PBE gives CuSn4 (Ccce) an a-axis length of 6.396 Å, a lattice parameter b of 12.04 Å, a lattice constant c of 6.383 Å, a calculated density of 7.277 g/cm3, a mean nearest-neighbour distance of 2.803 Å and a minimum interatomic distance of 2.803 Å.
PBEsol predicts that Sb substituting for Se (site 1 of 5) in TeSe5 (P1) (10% Sb) has an a-axis length of 4.055 Å, a lattice parameter b of 6.619 Å, a lattice constant c of 6.635 Å, an average of the 2 shortest interatomic distances from the doping site of 2.726 Å and a per-atom volume change ΔV/V0 of 0.475 %.